Simulation summary

| compound | case | theory | remark | log10(k/s⁻¹) for barrier crossing from the adsorbed state at 25 °C | log10(k/s⁻¹) for barrier crossing from the adsorbed state at 250 °C | log10(k/s⁻¹) for barrier crossing from the adsorbed state at 600 °C |
|---|---|---|---|---|---|---|
| β-Si3N4(0001) (NH2: 6.0 nm⁻², NH: 6.0 nm⁻²) | etch step (*N)2(*NH)SiH + HF(g) → (*N)2(*NH)SiF + H2(g) (HF replacing H), 1.50 nm² cell | transition-state theory on RPBE//r2SCAN+rVV10 | r2SCAN+rVV10 missed its lab check on barriers | -16.2 | -3.6 | 3.1 |